First-principles data

[r²SCAN] WO3 in Pmc21, no spin: crystallographic density Dx = 6.90 g/cm^3, E_coh = 6.43 eV/atom; vs observed: WO3 (P21/c): density = 7.16 g/cm³ (specific gravity), cohesive energy = 2439.8 kJ/mol (atomisation enthalpy at 298 K)
[r²SCAN] Fe2CoCu in Fm-3m: crystallographic density Dx = 8.31 g/cm^3, energy relative to competing phases = 169 meV/atom, E_coh = 4.44 eV/atom, DOS(EF) = 0.49 per eV per atom
[r²SCAN] Co2Ni4B in P2_1/c: crystallographic density Dx = 8.76 g/cm^3, energy relative to competing phases = 48 meV/atom, E_coh = 4.99 eV/atom, DOS(EF) = 0.77 per eV per atom
[r²SCAN] FeCoGe2 in R3m: crystallographic density Dx = 6.77 g/cm^3, energy relative to competing phases = 110 meV/atom, E_coh = 4.29 eV/atom, DOS(EF) = 0.32 per eV per atom